- (110)-oriented silicon in which every top surface atom carries one H atom, etch step (*Si)SiH3 → *SiH + SiH2(g) (SiH2 leaving; once the site has reacted with 2 H2), 1.25 nm² supercell: HSE06-D3(BJ)//r2SCAN+rVV10 (remark: its k-points omit Γ, so the gap may be too wide; may include the relief of strain in an etched pit) calculated HOMO–LUMO gap of the thin slab after the step (including surface states, any gaseous product removed) 2.55 eV, highest occupied energy level of the slab relative to vacuum after the reaction step and removal of any gaseous product -5.59 eV, E_LUMO of the reacted slab (E_vac = 0, any gas product removed) -3.03 eV
- Nb_5 on clean rutile TiO2(110), lowest-lying isomer found, unreacted with the support: rev-vdW-DF2 (remark: the same calculation in r2SCAN+rVV10 missed its lab check; rests on an intact structure that is metastable against reacting with the surface; depends on the slab's thickness) excess energy per atom relative to the bulk metal 1.22 eV, ΔE of fission into supported clusters of size 3 and 2 2.33 eV
- single Cu adatom on C-covered Pt(111) (θ_C = 0.25 ML): RPBE (remark: the same calculation in r2SCAN+rVV10 missed its lab check on metal adatoms; the added element's arrangement is assumed) adatom adsorption energy E_ads (gas-phase atom as zero, negative if bound) -2.561 eV
- MgO (Fm-3m), Ti on Mg's site, charge 0, spin 1, about C2h symmetry, nucleus: Ti with 6 O at 2.14 to 2.19 Å, part of the defect and with the most spin: r2SCAN on HSE06 geometries (remark: not checked against measurements) nuclear quadrupole coupling constant CQ of ⁴⁷Ti -36.4 MHz
- hydroxylated α-Al2O3(0001), with 15.3 bridging OH per nm², C atom (in C4H13AlNO; bonded to 2 H, N and C) of the adsorbed product of the step O-AlH2(NEtMe2)* + H2O → O-AlH(OH)(NEtMe2)* + H2 (earlier: AlH3(NEtMe2) binds at O-H and loses H as H2), coverage 0.73 per nm²: PBEsol ΔSCF on r2SCAN+rVV10 geometries (remark: not checked against measurements; the product may have lower forms) core-level C 1s binding-energy shift (relative to C bonded to 2 H, N and C in gaseous AlH3(NEtMe2)) -2.03 eV
- zinc-blende SeZn, Cl substitutional on Se paired with the H interstitial (Cl(Se)–H(i)), charge state 0: r2SCAN (remark: such values missed their lab check, which had only other elements) initial-state EB(defective) − EB(pristine) for Zn 2p, averaged over 2 atoms 2.0 Å from the defect center -0.12 eV, initial-state EB(defective) − EB(pristine) for Zn 2p, averaged over 2 atoms 3.1 Å from the defect center 0.09 eV, initial-state EB(defective) − EB(pristine) for Se 3d, averaged over 4 atoms 3.7 Å from the defect center -0.08 eV, initial-state EB(defective) − EB(pristine) for Se 3d, averaged over 2 atoms 4.0 Å from the defect center 0.10 eV, initial-state EB(defective) − EB(pristine) for Zn 2p, averaged over 2 atoms 4.2 Å from the defect center -0.07 eV, initial-state EB(defective) − EB(pristine) for Se 3d, averaged over 4 atoms 4.6 Å from the defect center 0.02 eV
- gaseous SeH(NHMe), name: hydrido(methylamido)selenium: binary-encounter-Bethe (BEB) theory on G0W0 levels//ωB97X-D3(BJ) (remark: not checked against measurements) total ionisation cross section σ_ion for 70 eV electrons 10.4 Å², total ionisation cross section σ_ion for 100 eV electrons 9.94 Å², total ionisation cross section σ_ion for 200 eV electrons 7.65 Å², total ionisation cross section σ_ion for 500 eV electrons 4.38 Å², total ionisation cross section σ_ion for 1000 eV electrons 2.63 Å²
- low-cristobalite SiO2(101) carrying 4.9 single (Q³) SiOH groups per 100 Å², reaction O-SiHCl2* + H2O2 → O-SiHCl(OOH)* + HCl (co-reactant's ligand exchange; following O-H* + SiHCl3 → O-SiHCl2* + HCl; the grafted Si is bonded to one O of the surface), 1.63 nm² surface cell: r2SCAN+rVV10 TS bond length of the new Si-O bond 1.76 Å, TS bond length of the new H-O bond 1.37 Å, TS bond length of the new H-Cl bond 2.00 Å, interatomic O-H distance at the TS for the shorter of two bonds that break 1.00 Å, transition-state O-H bond length, longer of the two bonds broken 1.09 Å, saddle-point distance R(Si···Cl) of the bond broken in the reaction 2.69 Å